crystal	space group	theory	E_f [eV per atom]
Cs-Mg-Bi compound CsMg4Bi3	P4/mmm, No. 123	r2SCAN+SOC	-0.47
GaIn3BAs5	Cm, No. 8	DFT-PBEsol	-0.06